Calculated properties

N3SrZr2 (Immm) / r²SCAN / abs. cross section per particle volume (small sphere in water, 400–700 nm) 11 μm²/μm³ / abs. cross section per particle volume (small sphere in water, 700–1350 nm) 12 μm²/μm³
Au6Mg5Sn (Cmmm) / r²SCAN / abs. cross section per particle volume (small sphere in water, 400–700 nm) 9.4 μm²/μm³ / abs. cross section per particle volume (small sphere in water, 700–1350 nm) 2.0 μm²/μm³